First-principles data

Q: What does DFT (r2SCAN) give for the (010) intermetallic BaZnSn2 surface (Cmcm, No. 63) (terminated by a half layer of Ba over Zn and, on the other side, terminated by a half layer of Ba over Sn)?
A: The mean surface excess energy per unit area is 0.83 J/m2 and the mean surface stress (f_xx + f_yy)/2 (tension positive) is 0.4 N/m.

Q: What does DFT (r2SCAN) give for the (0001) intermetallic LaMg2Al9 surface (R-3m, No. 166) (terminated by a half layer of Mg over Al and, on the other side, terminated by a half layer of Mg over 3 Al)?
A: The mean surface excess energy per unit area is 0.93 J/m2 and the mean surface stress (f_xx + f_yy)/2 (tension positive) is 0.9 N/m.

Q: What does DFT (r2SCAN) give for the (012) surface plane of scandium zirconium oxide ScZr9O20 (P1, No. 1) (terminated by Zr5O10 over ScZr4O10 and, on the other side, terminated by ScZr4O10 over Zr5O10)?
A: The mean surface excess energy per unit area is 1.40 J/m2 and the mean surface stress (f_xx + f_yy)/2 (tension positive) is 3.3 N/m.

Task: estimate the DFT (r2SCAN) result for the (110) surface of Y2Pd2In (P4/mbm) (ending in Y over 2 In and, on the other side, ending in Pd over Y2Pd2).
Answer: mean surface excess energy per unit area 1.31 J/m2 and mean surface stress (f_xx + f_yy)/2 (tension positive) 1.1 N/m

Task: estimate the DFT (r2SCAN) result for the (100) intermetallic Sr2CaAg2 surface (P4/mbm, No. 127) (terminated by Ca over Ag and, on the other side, terminated by Ag over Sr).
Answer: mean surface excess energy per unit area 0.57 J/m2 and mean surface stress (f_xx + f_yy)/2 (tension positive) 0.4 N/m

Task: estimate the DFT (r2SCAN) result for the (100) intermetallic Mg5AgIn4 surface (P4/mmm, No. 123) (terminated by In (out of AgIn4) over 2 Mg (out of 5 Mg), AgIn3 (out of AgIn4) and 5 Mg and, on the other side, terminated by In (out of AgIn4) over 3 Mg (out of 5 Mg), AgIn3 (out of AgIn4) and 5 Mg).
Answer: mean surface excess energy per unit area 0.70 J/m2 and mean surface stress (f_xx + f_yy)/2 (tension positive) 1.2 N/m

Task: estimate the DFT (r2SCAN) result for the (10-12) surface plane of indium tantalum sulfide InTaS2 (P-6m2, No. 187) (terminated by a half layer of S over In and, on the other side, terminated by a half layer of S over TaS).
Answer: mean surface excess energy per unit area 0.72 J/m2 and mean surface stress (f_xx + f_yy)/2 (tension positive) 0.7 N/m

Q: What does DFT (r2SCAN) give for the (010) intermetallic Ho2NiSn6 surface (Cmmm, No. 65) (terminated by 2 Sn over Ni and, on the other side, terminated by Ho over Sn)?
A: The mean surface excess energy per unit area is 0.89 J/m2 and the mean surface stress (f_xx + f_yy)/2 (tension positive) is -0.2 N/m.

Task: estimate the DFT (r2SCAN) result for the (001) BaZnSbF surface (P4/nmm, No. 129) (terminated by a half layer of Ba over 2 F and, on the other side, terminated by a half layer of Ba over Sb).
Answer: mean surface excess energy per unit area 0.73 J/m2 and mean surface stress (f_xx + f_yy)/2 (tension positive) -0.2 N/m

Q: What does DFT (r2SCAN) give for the (100) surface plane of strontium rhodium tin antimonide Sr2Rh4Sn3Sb (P-4m2, No. 115) (terminated by SrRh2SnSb over SrRh2Sn2 and, on the other side, terminated by SrRh2Sn2 over SrRh2SnSb)?
A: The mean surface excess energy per unit area is 0.99 J/m2 and the mean surface stress (f_xx + f_yy)/2 (tension positive) is 1.4 N/m.

Task: estimate the DFT (r2SCAN) result for the (110) surface plane of copper zinc aluminum sulfide CuZn2AlS4 (I-42m, No. 121) (terminated by Zn2S2 over CuAlS2 and, on the other side, terminated by CuAlS2 over Zn2S2).
Answer: mean surface excess energy per unit area 0.61 J/m2 and mean surface stress (f_xx + f_yy)/2 (tension positive) 0.2 N/m

Task: estimate the r²SCAN+rVV10 result for the (0001) surface plane of molybdenum telluride MoTe2 (P6_3mc, No. 186) (terminated by Te over Mo, Te and Te).
Answer: mean surface excess energy per unit area 0.17 J/m2, cleavage energy 21.1 meV/Å² and mean surface stress (f_xx + f_yy)/2 (tension positive) 0.1 N/m